Simulation summary

DFT-HSE06 predicts that ordered Ga0.5Al0.5N [No. 115] (P = 7.5 GPa) has a calculated band gap of 4.35 eV. vdW-DF2 predicts that CaCrMnP2 [I-4m2] (+3% biaxial strain in the (100) plane) has a calculated band gap of 0.00 eV. TPSS predicts that Ru7Al [Fmm2] has a calculated band gap of 0.00 eV. DFT-PBEsol gives ScBa2O3F [No. 129] (lattice fixed to that of Ba2YO3F) a calculated band gap of 3.87 eV. DFT-HSE06 predicts that K2BaMoWO8 [R3m] has a calculated band gap of 6.31 eV. DFT-PBEsol gives AlIr2Ti [No. 225] a calculated band gap of 0.00 eV. sX-LDA gives beta-cristobalite SiO2 [No. 122] (uniaxial ε_[110] = +2%, ε_⊥ = 0) a calculated band gap of 7.30 eV. Measurements on unstrained SiO2 (amorphous, fused silica) find a band gap of 9.0 eV (298 K). DFT-PBEsol gives WVNbZr [No. 216] (lattice fixed to that of TiNbVW) a calculated band gap of 0.00 eV. DFT-PBEsol gives Cd4Zn2Te5Se [No. 8] a calculated band gap of 0.64 eV. HSE12s gives Pt5W [No. 189] a calculated band gap of 0.00 eV. TASK gives ordered In0.25Al0.75P [No. 38] a calculated band gap of 2.29 eV. HSE06+D3(BJ) predicts that TiSeTe [No. 186] has a calculated band gap of 0.00 eV. mBJ gives AlMg2AgSe4 [No. 121] a calculated band gap of 2.87 eV. BLYP predicts that InScS3 [No. 161] has a calculated band gap of 1.43 eV. B3PW91 gives BiIr2Hf2Sb [No. 115] a calculated band gap of 1.17 eV. DFT-HSE06 predicts that Mo3V [No. 225] has a calculated band gap of 0.00 eV. DFT-HSE06 gives CrWN [No. 129] a calculated band gap of 0.00 eV. DFT-PBEsol predicts that Ag2CuTaTe4 [P-42m] has a calculated band gap of 1.08 eV. DFT-HSE06 predicts that Bi4SnS7 [No. 164] has a calculated band gap of 1.07 eV. HSE12s gives Cu2AuZn5 [No. 139] a calculated band gap of 0.00 eV. DD-r2SCANH predicts that BeHgC4N4S4 [No. 82] has a calculated band gap of 4.89 eV. SCAN gives SnThLi2Se4 [No. 10] (-3% (001) biaxial strain) a calculated band gap of 0.88 eV. DFT-HSE06 gives CdZnMgO3 [No. 1] a calculated band gap of 2.50 eV. OFR2 gives CuAuAg2 [No. 123] a calculated band gap of 0.00 eV. DFT-HSE06 gives Ca2P [Pnnm] a calculated band gap of 0.00 eV. DFT-HSE06 predicts that HfScN2 [No. 166] has a calculated band gap of 0.00 eV. DFT-HSE06 gives ordered ScZn0.75Mg0.25 [No. 166] (lattice fixed to that of Sc4Zn3Al) a calculated band gap of 0.00 eV. DFT-r2SCAN gives RhCuScSi2 [No. 22] a calculated band gap of 0.00 eV. TASK predicts that AlCdCuS3 [No. 8] has a calculated band gap of 1.82 eV. DFT-PBEsol gives Al5Sb3Se3 [No. 25] a calculated band gap of 0.65 eV. HSE06+D3(BJ) gives TaSnTiS6 [No. 156] a calculated band gap of 0.00 eV. RS-DDH predicts that AgF2H [P63/mmc] (+4.5% shear strain between [1-100] and [0001]) has a calculated band gap of 6.16 eV.